First-principles data

Task: estimate the MEAM (force field) result for the Mn-Fe compound MnFe [Cmmm].
Answer: Hill-averaged shear modulus G_H 44.05 GPa, aggregate Young's modulus Y (VRH) 120.1 GPa, Poisson's ratio (Voigt–Reuss–Hill average) 0.363, aggregate compressional wave velocity V_P 5.194 km/s, isotropic aggregate V_S 2.409 km/s and θ_D from the mean sound velocity 351.7 K

Task: estimate the GGA-PBEsol result for CCdTS [Aem2].
Answer: mean density of states in a window of roughly ±0.4 eV centred on E_F 0.274 states/eV per atom

Q: What does DFT-LDA give for Rb2VF4 (rubidium vanadium fluoride) [I4/mmm] (spiral order, spins rotating in 120° steps)?
A: The calculated band gap E_g is 0.65 eV.

Q: What does GGA-PBEsol give for Sr2IrGe (strontium iridium germanide) [R3m] (remark: doubtful)?
A: The average electron speed at the Fermi level is 3.453 10⁵ m/s.

Q: What does r²SCAN give for Hf2TiW3C2 (hafnium titanium tungsten carbide) [P3m1] (+2.25% equibiaxial strain in (0001))?
A: The out-of-plane strain normal to (0001) is -1.453 %.

Q: What does PET-OMat-S+D3(BJ) (machine-learned potential) give for ZrSn2S6 (zirconium tin sulfide) [P-31m] (P-31m-ordered, unlike-pair fraction 33%)?
A: The elastic stiffness c44 is 11.62 GPa, the maximum phonon frequency at Γ (simulation cell) is 357.1 cm⁻¹, the total energy with respect to the P-31m configuration with 67% unlike-atom pairs is -40.97 meV atom⁻¹ and the Poisson's ratio (Voigt–Reuss–Hill average) is 0.254.

Task: estimate the HSE06+D3 result for C2H8NO2P [P21/c].
Answer: volume per atom 8.3 Å3/atom

Q: What does r²SCAN give for ordered CuCl0.5I0.25Br0.25 [I-4]?
A: The ΔE_f is -0.45 eV/atom.

Q: What does revTPSS give for the Y-Ir-Ag-In compound Y3Ir2AgIn3 [P-62m]?
A: The mean density of states in a window of roughly ±0.2 eV centred on E_F is 0.624 states/eV per atom.

Task: estimate the GGA-PBEsol result for ZrAuSn [Pnma].
Answer: volume per atom 20.2 Å3/atom

Q: What does HSE12s give for the Fe-Co-Pd compound Fe3Co3Pd4 [P3m1]?
A: The net spin moment is 1.75 μB per atom.

Q: What does GGA-PBEsol give for BaV3O8 (barium vanadium oxide) [C2/m]?
A: The ΔE_f is -2.63 eV/atom.

Task: estimate the r²SCAN+rVV10 result for the Nb-Cu-Co-Al compound NbCu2CoAl2 [Pmma] (+2% uniaxial deformation along [010]).
Answer: mean density of states in a window of roughly ±0.4 eV centred on E_F 0.538 states/eV per atom, energy difference ΔE with respect to the unstrained lattice 1.346 meV atom⁻¹ and uniaxial stress (+ tensile, − compressive) 1.285 GPa

Q: What does r²SCAN give for the V-W-In compound VWIn [P3m1]?
A: The ΔE_f is 0.22 eV/atom.

Q: What does r²SCAN give for Rb2BaPtO4 (rubidium barium platinum oxide) [I-4m2] (remark: doubtful: a missing or small moment may come from starting with too little spin, or none)?
A: The mean density of states in a window of roughly ±0.2 eV centred on E_F is 1.387 states/eV per atom.

Q: What does r²SCAN+rVV10 give for the Co-Ir compound CoIr3 [Pm-3m] ((001)-plane biaxial strain: +2.4%, cell clamped out of plane)?
A: The calculated band gap E_g is 0.00 eV.